DFT results

Within revPBE, a two-dimensional crystal of ordered Sn0.25Ge0.75S is found to have a ΔE_mix vs. isostructural 2D GeS and 2D SnS of 5.466 meV per atom.